1. monoclinic AlGa₃N₄ in Pc: GGA-PBE density 5.285 g/cm³, average nearest-neighbor distance 1.932 Å, lattice constant a 6.097 Å, b 5.534 Å, length of lattice vector c 6.097 Å, lattice parameter β (conventional cell) 116.8 deg
2. orthorhombic SrCaSn₂O₆ in Pmma, Pmma order with 67% unlike pairs: r²SCAN density 5.899 g/cm³, average nearest-neighbor distance 2.128 Å, lattice constant a 7.995 Å, b 5.689 Å, length of lattice vector c 5.708 Å